DFT results

When monoclinic Cu2Se3Zr [C2/m, monoclinic] (temperature: 600, carriers: electrons, doping: 19) is calculated with r2SCAN's bands with HSE06's correction to the gap (with spin-orbit coupling), the calculated SOC-corrected band gap is 0.96 eV.
We ran r2SCAN, with independent particles on TaNb3Ga2C2 [P3m1] and found that its film extinction coefficient at 193 nm is 2.44, its film refractive index at 193 nm is 2.11 and its absorber thickness for OD = 3 at λ = 193 nm is 43 nm.
When TiNb3O6 [R-3] is calculated with r2SCAN+U, the formation energy per atom is -2.8 eV atom⁻¹.
When GdV2O4 [I41/amd] is calculated with r2SCAN, the phonon mean free path at 50% cumulative lattice thermal conductivity at 300 K (BTE, r2SCAN) is 31.6 nm, the four-phonon contribution to the total scattering rate of heat-carrying phonons at 300 K (BTE, r2SCAN) is 8.2 % and the κL(isotopically pure)/κL(natural) − 1 (r2SCAN, 300 K) is 0.64 %.
When Ti3O3N2 [Cmcm] is calculated with HSE06, the calculated direct band gap is 2.90 eV, the calculated density is 4.03 g/cm³ and the signed distance to the hull of all other phases (positive above) is 13 meV per atom.
We ran HSEsol on schafarzikite-type O4Sb2Zn and found that its ε_inf is 4.37, its lowest optical phonon frequency at Γ is 49 cm⁻¹ and its max. Gamma-point phonon frequency (incl. LO/TO splitting) is 770 cm⁻¹.
When hexagonal LaMg2P3Zn [P6_3/mmc, hexagonal] is calculated with perturbation theory (r2SCAN), the high-frequency dielectric constant used as input to AMSET is 9.0.
We ran r2SCAN+rVV10 on Sr2Y3Te6 [C2/m] and found that its bulk modulus B is 39 GPa.
When CdAl4As4S [Imm2] is calculated with r2SCAN, the formation energy per atom is -0.7 eV atom⁻¹.
We ran DD-r2SCANH with spin-orbit coupling on K6CdTe4 [P63mc] and found that its excess of the smallest direct bandgap over the fundamental bandgap at the DD-r2SCANH level is 0.00 eV.
When tetragonal BFe2 [I4/mcm, tetragonal] is calculated with r2SCAN, with independent particles, the film extinction coefficient at 193 nm is 1.92, the film refractive index at 193 nm is 1.61 and the absorber thickness for OD = 3 at λ = 193 nm is 56 nm.
When tetragonal NTaZr [P4/nmm, tetragonal] is calculated with the Boltzmann equation for a metal (on r2SCAN's electron-phonon coupling, with PBEsol's spin-orbit correction), the electron mean free path λ at 300 K (r2SCAN, with any SOC correction) is 6.5 nm, the phonon-limited electrical resistivity at 300 K (r2SCAN, including any spin-orbit correction) is 22.22 micro-ohm cm, the ρ(300 K) for 8 nm × 8 nm wire (r2SCAN, SOC-corrected where applicable) is 33.4 micro-ohm cm, the electron Drude lifetime τD at T = 300 K from r2SCAN, with spin–orbit correction if any is 8.5 fs, the resistivity along the most resistive direction divided by that along the least resistive (r²SCAN, any spin-orbit correction included) is 1.52 and the lowest principal value of ρe-ph at 300 K from r2SCAN with any correction for spin-orbit interaction is 19.67 micro-ohm cm.